Computed values

Task: estimate the r²SCAN on HSE06 geometries result for a vacancy on the N sublattice complexed with Mg on the B site in zinc-blende BN (charge -1, spin 1/2, about Cs symmetry, nucleus: B with 3 N at 1.52 to 1.61 Å, 2.75 Å from the atom with the most spin, mean of 2 alike) (remark: in a test radical the isotropic part was over 25% off the all-electron value).
Answer: isotropic ¹¹B hyperfine coupling constant 56.5 MHz and A_dip(¹¹B) (A∥ = A_iso + 2A_dip) 6.25 MHz